Simulation summary

| compound | symmetry | case | method | remark | E_surf [J/m²] | measured |
|---|---|---|---|---|---|---|
| rock-salt tin monoselenide | No. 225 | (110) face, 6.3 Å film | LDA | doubtful: it includes the strain energy of another functional's geometry | 0.65 | - |
| Ge4 Pt1 | No. 125 | (101) face, 7.6 Å film | PBEsol | - | 0.72 | - |
| Fe2P-type Pt2Ge | No. 189 | (10-10) face, 11.8 Å film | PBEsol | doubtful: it includes the strain energy of another functional's geometry | 1.59 | - |
| Al3 Cu1 La1 | No. 107 | (100) face, 8.6 Å film | PET-OMat-S (machine-learned potential) | - | 1.20 | - |
| Ge1 Mo1 Si1 | No. 107 | (110) face, 11.6 Å film | optB88-vdW | doubtful: it includes the strain energy of another functional's geometry | 1.98 | - |
| orthorhombic nickel monosilicide | No. 62 | (001) face, 5.6 Å film | MACE-MPA-0 (machine-learned potential) | - | 1.81 | - |
| S1 Se1 Zn2 | No. 160 | (11-20) face, 7.8 Å film | RPBE | - | 0.32 | - |
| strontiofluorite (strontium fluoride) | - | (111) face, 13.3 Å film | PW91 | - | 0.47 | surface energy = 0.43 J/m² (single crystal, (111) face, cleavage) |